We ran ωB97X-D3(BJ) on gaseous Mn(OH)(Me-amd)⁺ (quintet, cation of: (N,N'-dimethylacetamidinato)(hydroxo)manganese) and found that its Hirshfeld charge on Mn is 0.73 e, its Hirshfeld charge of the hydroxo ligand is -0.11 e, its Hirshfeld partial charge on N,N'-dimethylacetamidinate is 0.39 e, its integrated spin density on the Mn atom (Hirshfeld partitioning) is 3.79, its Hirshfeld spin on the coordinated OH group is 0.12 and its Hirshfeld spin population on the N,N'-dimethylacetamidinato ligand is 0.09.